We ran r2SCAN+rVV10 on a C atom (bonded to 2 O and C, and to C of the surface) of intact adsorbed acetic acid on clean diamond C(100)(2×1), symmetric-dimer reconstruction (adsorption density 0.99 nm⁻²) (remark: a lower magnetic state wasn't used; at best metastable, as a reacted form is lower) and found that its smallest bonded C–O distance is 1.38 Å, its max. C-O bond distance is 1.49 Å, its bond length d(C-C) is 1.51 Å, its C–C bond length to the surface is 1.59 Å and its z − z(top heavy atom of the adsorbate-free surface) is 1.7 Å.